DFT results

compound	system	method	remark	mean initial-state O 1s binding-energy shift (relative to the same atoms without the defect) [eV]
amorphous InGaZnO4 with a low mass density of 4.75 g cm⁻³	9 non-hydroxyl O atoms (those within 4 Å of the defect) at interstitial H (charge -1; as a hydroxyl; nearest metals Zn at 2.5 Å, In at 2.7 Å, In at 2.7 Å, Ga at 2.9 Å and Ga at 3.6 Å)	r2SCAN meta-GGA	not checked against measurements; a learned potential made the glass; it may ionize in a larger cell; metals trap two of the electrons, and in HSE06 such forms are almost never as stable as charge +1; without the cell's charged background, about 0.2 eV higher per unit of positive charge	-0.23